Crystal & Symmetry & Method & Remark & Result & experimental value \\
\hline
In2Cr6Se5S7 & Imm2, #44 & r²SCAN & - & largest atomic moment 2.80 μB; magnetisation 0.49 T; lead of parallel spins over the best other order 9 meV per magnetic atom & - \\
Fe3(HPO4)2(OH)5·H2O & P1, #1 & r²SCAN+rVV10 & - & largest atomic moment 3.92 μB; magnetisation 0.23 T; lead of parallel spins over the best other order -111 meV per magnetic atom & - \\
RbMnCl3 & Pnma & r²SCAN+U+rVV10 & - & largest atomic moment 4.46 μB; magnetisation 0.00 T; lead of parallel spins over the best other order -41 meV per magnetic atom & RbMnCl3 (phase not stated): ordered moment = 3.9 μB (for Mn, 4.2 K, from (100)+(003)+(101) magnetic lines, neutron diffraction) \\
NaMnCrCl6 & P-31c, #163 & PBE & - & largest atomic moment 4.34 μB; magnetisation 0.47 T; lead of parallel spins over the best other order 5 meV per magnetic atom & - \\
EuRhSi3 & I4mm, #107 & r²SCAN & - & largest atomic moment 6.66 μB; magnetisation 0.00 T; size of the spin polarisation at Fermi level 0.0 %; lead of parallel spins over the best other order -9 meV per magnetic atom & - \\
AgCo2SeCl3 & R-3m, #166 & r²SCAN & the magnetic order is undecided & largest atomic moment 2.58 μB; magnetisation 0.00 T & - \\
LiWF4 & Cmmm, #65 & r²SCAN+U & the magnetic order is undecided & largest atomic moment 1.48 μB; magnetisation 0.48 T; lead of parallel spins over the best other order 0.0 meV per magnetic atom & - \\
iron(II) phosphite & Pnma, #62 & HSE06 & - & largest atomic moment 3.46 μB; magnetisation 0.00 T; lead of parallel spins over the best other order -10 meV per magnetic atom & - \\
Cr2S2Br & Pnma, #62 & r²SCAN & - & largest atomic moment 3.40 μB; magnetisation 0.81 T; size of the spin polarisation at Fermi level 100 %; lead of parallel spins over the best other order 7.3 meV per magnetic atom & - \\
Fe2O(AsO4) & C2/c, #15 & PBE0 & - & largest atomic moment 3.99 μB; magnetisation 0.00 T; lead of parallel spins over the best other order -51 meV per magnetic atom & - \\
Li2V8O5N5 & P-6m2, #187 & r²SCAN & the magnetic order is undecided & largest atomic moment 0.25 μB; magnetisation 0.00 T; size of the spin polarisation at Fermi level 0.0 %; lead of parallel spins over the best other order -2 meV per magnetic atom & - \\
MnSeS & F-43m, #216 & r²SCAN+rVV10 & - & largest atomic moment 3.05 μB; magnetisation 0.00 T; lead of parallel spins over the best other order -19 meV per magnetic atom & - \\